Simulation summary

formula  theory  remark  bond dissociation energy at 0 K [eV]
unimolecular decomposition of SnHI₂(g) to SnI₂(g) and H(g)  B2GP-PLYP-D3(BJ)//ωB97X-D3(BJ)  not checked against measurements  1.06
gas-phase dissociation AsH2(OEt) → AsH2 + OEt  r2SCAN-D4//ωB97X-D3(BJ)  not checked against measurements; a structure keeps a stray imaginary mode  2.59